DFT results

Q: What does rev-vdW-DF2 give for dissociation of adsorbed N2 into 2 adsorbed N atoms on Ir(211) at a F precoverage of 11.0 nm⁻² (supercell area of 1.09 nm²) (remark: this method missed its lab check on clean surfaces' barriers; the barrier may be too high, as the path starts above the reactants' lowest state; the layer rearranges into a higher form than its reference, and a lower one may exist)?
A: The transition-state energy relative to the gas-phase reactant is 1.95 eV and the transition-state destabilisation relative to the clean surface, both energies referenced to the gas (positive = less stable) is 1.43 eV.

Task: estimate the r2SCAN+rVV10//rev-vdW-DF2 result for MoCl5(ads) → MoCl4(ads) + Cl(ads) on Mo(110) at an O precoverage of 6.2 nm⁻² (supercell area of 1.12 nm²) (remark: the same calculation in rev-vdW-DF2 missed its lab check on clean surfaces' barriers; the saddle has no imaginary mode on a rigid slab; the layer rearranges into a higher form than its reference, and a lower one may exist).
Answer: transition-state energy relative to the gas-phase reactant -5.79 eV

Task: estimate the RPBE//rev-vdW-DF2 result for the dissociation step O2(a) → 2 O(a) over Rh(111) with an acac surface density of 1.3 nm⁻² (1.57 nm² cell, acac: acetylacetonate) (remark: any barrier to entering the layer is left out).
Answer: transition-state energy relative to the gas-phase reactant -0.85 eV

Task: estimate the optB88-vdW//rev-vdW-DF2 result for N2H4* → NH2NH* + H* on Cp-precovered Ru(0001) (1.3 Cp/nm²) (supercell area of 1.59 nm²) (remark: the same calculation in rev-vdW-DF2 missed its lab check on clean surfaces' barriers; any barrier to entering the layer is left out).
Answer: transition-state energy relative to the gas-phase reactant -0.45 eV

Q: What does optB88-vdW//rev-vdW-DF2 give for AlF2I(a) → AlF2(a) + I(a) on NiAl(110)-Al/Ni (remark: the same calculation in rev-vdW-DF2 missed its lab check)?
A: The transition-state energy relative to the gas-phase reactant is -1.91 eV.

Task: estimate the RPBE//rev-vdW-DF2 result for conversion of the ring species cyclo[C(CH2CH3)CH2CH2CH2CH]* to cyclo[C(CH2CH3)CH2CH2CHCH]* with release of H* onto Ni(111).
Answer: transition-state energy relative to the gas-phase reactant 1.03 eV

Q: What does RPBE//rev-vdW-DF2 give for SiF3I* → SiF2I* + F* on the Si-terminated (10-11) surface of hexagonal MoSi2 (remark: a lower path, on which other bonds change too, may exist; further bonds break past the saddle)?
A: The transition-state energy relative to the gas-phase reactant is 1.59 eV.

Q: What does optB88-vdW//rev-vdW-DF2 give for the formation of SiCl3* and Me-amd* from SiCl3N(C(CH3)(NCH3))(CH3)* on the Si-terminated (011) facet of IrSi (indexed with b < a < c) (Me-amd: N,N'-dimethylacetamidinate) (remark: the same calculation in rev-vdW-DF2 missed its lab check; only an estimate, as no saddle converged)?
A: The transition-state energy relative to the gas-phase reactant is -0.90 eV.

Task: estimate the RPBE//rev-vdW-DF2 result for AlFI2(a) → AlFI(a) + I(a) on CoAl(110)-Al/Co.
Answer: transition-state energy relative to the gas-phase reactant -2.04 eV

Q: What does optB88-vdW//rev-vdW-DF2 give for dissociation of adsorbed SiCl2I2 into adsorbed SiClI2 and an adsorbed Cl atom on Si-terminated PtSi(011) (axes b < a < c) (remark: the same calculation in rev-vdW-DF2 missed its lab check; further bonds break past the saddle)?
A: The transition-state energy relative to the gas-phase reactant is -0.38 eV.

Task: estimate the optB88-vdW//rev-vdW-DF2 result for the reaction Al(acac)I2* → Al(acac)I* + I* on Al-terminated θ-CuAl2(001) (acac: acetylacetonate) (remark: the same calculation in rev-vdW-DF2 missed its lab check).
Answer: transition-state energy relative to the gas-phase reactant -2.37 eV

Q: What does RPBE//rev-vdW-DF2 give for I atom transfer from adsorbed SiCl3I to the Si-terminated C54-TiSi2(111) surface, leaving SiCl3*?
A: The transition-state energy relative to the gas-phase reactant is 0.70 eV.

Q: What does rev-vdW-DF2 give for the elementary step Si3H8* + * → SiH3SiH2* + SiH3* on Si-terminated Mo5Si3(110) (remark: this method missed its lab check; it probably has a faster way to split; only an estimate, as no saddle converged; a reactant or product has no intact minimum)?
A: The transition-state energy relative to the gas-phase reactant is -1.01 eV.

Q: What does RPBE//rev-vdW-DF2 give for I elimination from adsorbed cyclo[C(CH2CH3)(SiI3)CHCHCHCH] to adsorbed cyclo[C(CH2CH3)(SiI2)CHCHCHCH] plus adsorbed I on the Si-terminated CoSi2(111) surface?
A: The transition-state energy relative to the gas-phase reactant is 1.04 eV.